Simulation summary

[PET-OMat-S (machine-learned potential)] NiBeZn2S4 (I-42m): shear modulus (Hill average) = 26.59 GPa, Young's modulus (Hill average) = 70.86 GPa, elastic constant C11 = 101.1 GPa, elastic constant C12 = 59.28 GPa, elastic constant C13 = 57.31 GPa, elastic constant C33 = 87.21 GPa
[SevenNet-l3i5+D3(BJ) (machine-learned potential)] Ba2SiTeSe3 (P2_1/m): shear modulus (Hill average) = 12.53 GPa, Young's modulus (Hill average) = 32.82 GPa, Poisson's ratio (Hill average) = 0.309, longitudinal speed of sound in a polycrystal = 2.990 km/s, transverse speed of sound in a polycrystal = 1.571 km/s, elastic Debye temperature = 166.2 K
[r²SCAN] PtHgF6 (R-3): shear modulus (Hill average) = 11.27 GPa, Young's modulus (Hill average) = 30.78 GPa, elastic constant C11 = 51.10 GPa, elastic constant C12 = 26.11 GPa, elastic constant C13 = 34.29 GPa
[MACE-MPA-0 (machine-learned potential)] CaY2GaO (P4/mmm): shear modulus (Hill average) = 47.33 GPa, Young's modulus (Hill average) = 116.9 GPa, elastic constant C11 = 142.2 GPa, elastic constant C12 = 52.86 GPa, elastic constant C13 = 39.26 GPa, elastic constant C33 = 119.8 GPa